We ran HSE06@PBE on a 2D form of gallium(III) nitride and found that its calculated band gap is 3.41 eV.

We ran revPBE+D3(BJ) on magnesium tin nitride (#160) (+3% uniaxial strain along [0001]) (remark: without LO-TO splitting) and found that its ω_max(Γ) is 649 cm⁻¹.